Simulation summary

| formula | symmetry | theory | result |
|---|---|---|---|
| tetragonal In2RuMgBa | P4/mmm, no. 123 | r²SCAN | average Bader charge of Ba 1.17 e; average Bader charge of Mg 1.28 e; average Bader charge of Ru -2.03 e; average Bader charge of In -0.21 e |
| cubic Ir2Zr4N | Fd-3m, no. 227 | r²SCAN | ħω_p (intraband, unscreened) 2.18 eV; lowest bulk plasmon energy 15.08 eV; fraction of incident sunlight absorbed by an opaque specimen 47 %; T_lum (film thickness 10 nm) 27 %; avg. Im ε_inter for λ from 800 to 2500 nm 36 |
| hexagonal SnIn2Ni3 | P6/mmm, no. 191 | r²SCAN | 5s-projected electron count per Sn site in the occupied bands 1.5; normalized first moment of the occupied Sn 5s projected density of states about E_F -7.74 eV; 5p-projected electron count per Sn site in the occupied bands 2.5; normalized first moment of the occupied Sn 5p projected density of states about E_F -3.67 eV |
| monoclinic C3H5N5 | P21/c, no. 14 | r²SCAN+rVV10 shifted to the HSE06 gap | direct absorption onset at α = 1 μm⁻¹ 4.93 eV; computed absorption edge offset above E_g 0.00 eV; direct absorption onset at α = 10 μm⁻¹ 4.96 eV; direct optical absorption coefficient α at λ = 589 nm 0.00 per μm; theoretical maximum power conversion efficiency of a 0.5 μm thick solar cell from direct absorption 0.0 % |
| MgCdSnO4 | Imma | r²SCAN | electric field gradient V_zz at Mg 1.30 ×10²¹ V/m²; η of the EFG at Mg 0.75; magnitude of C_Q(Mg) 6.25 MHz; Mg NQR frequency ν_NQR (highest line) 1.72 MHz; electric field gradient V_zz at Cd -3.42 ×10²¹ V/m²; η of the EFG at Cd 0.95 |
| RbLi3Np2S6 | C2/m | r²SCAN+rVV10 shifted to the HSE06 gap | long-wavelength refractive index 2.25; high-frequency dielectric constant 5.07; 589 nm refractive index 2.51; zero-frequency electronic birefringence Δn(0) 0.215; Δn at 589 nm 0.507; direct absorption onset at α = 1 μm⁻¹ 2.18 eV |
| tetragonal KFrN4 | I41/amd, no. 141 | r²SCAN | d ln M/d ln V 0.76; bulk modulus of elasticity 19.3 GPa |
| orthorhombic SnInY | Cmcm, no. 63 | r²SCAN | reflectance (λ = 450 nm) 56 %; reflectance (λ = 550 nm) 57 %; reflectance (λ = 633 nm) 59 %; reflectance (λ = 650 nm) 60 % |
| orthorhombic AlGaHf | Imma, no. 74 | r²SCAN | avg. Im ε_inter for λ from 800 to 2500 nm 37 |
| trigonal CrSbPoO6 | P-31c, no. 163 | r²SCAN+U | magnitude of the spin contribution to the chromium magnetic moment in the presence of SOC 2.42 μ_B |
| monoclinic Tm2Tl3SbS6 | C2/m, no. 12 | r²SCAN+rVV10 | minimum thulium–sulfur bond distance d_min 2.70 angstrom; minimum antimony–sulfur bond distance d_min 2.75 angstrom; minimum thallium–sulfur bond distance d_min 3.17 angstrom |
| monoclinic VSb2F8 | C2/c, no. 15 | r²SCAN+U | V/N 18.0 Å³ per atom |
| monoclinic SnPuBr5 | P21/m, no. 11 | r²SCAN+rVV10 | CBM effective mass 14.00 m₀ |
| CaCo2Si2N | I4/mmm | r²SCAN | volume magnetization μ_0M 0.093 T; spin polarisation at the Fermi level -14 % |
| Bi5Nb2O12 | C2/m | r²SCAN | magnitude of the spin contribution to the niobium magnetic moment in the presence of SOC 0.19 μ_B |
| monoclinic Ga2NiTeO6 | C2/c, no. 15 | r²SCAN+U | largest on-site spin moment (sphere-integrated) 1.70 μ_B |
| Sr2PtP2 | C2/m | r²SCAN | smallest phosphorus–phosphorus separation d_min 2.26 angstrom; minimum platinum–phosphorus bond distance d_min 2.34 angstrom; minimum strontium–phosphorus bond distance d_min 3.09 angstrom |
| tetragonal Pt2YGeSi | P4/nmm, no. 129 | r²SCAN | DOS at the Fermi level 0.49 per eV per atom |
| tetragonal AlZnCa2 | P4/mmm, no. 123 | r²SCAN | ε′(633 nm) -0.11; dielectric loss factor ε″ at 633 nm wavelength 11 |
| triclinic NbNiBiO5 | P-1, no. 2 | r²SCAN+U | computed direct gap E_g^dir 3.68 eV; bandgap calculated with spin–orbit coupling (SOC) 3.38 eV |
| tetragonal NbSc3 | I4/mmm, no. 139 | r²SCAN | ρλ figure of merit along the worst transport axis 28.9 ×10⁻¹⁶ Ω m² |
| tetragonal Al3Ga4AgLa2 | P-4m2, no. 115 | r²SCAN | reflectance (λ = 450 nm) 60 %; reflectance (λ = 550 nm) 62 %; reflectance (λ = 633 nm) 61 %; reflectance (λ = 650 nm) 61 % |
| orthorhombic AlPt3Mg3 | Cmmm, no. 65 | r²SCAN | V/N 17.0 Å³ per atom |
| monoclinic TaPdF6 | C2/m, no. 12 | r²SCAN+rVV10 shifted to the HSE06 gap | real part of the refractive index at 589 nm with the electric field 9° off the a axis 1.63; refractive index (589 nm, nearly ⊥ ab plane) 1.65; refractive index n_b at 589 nm 1.66 |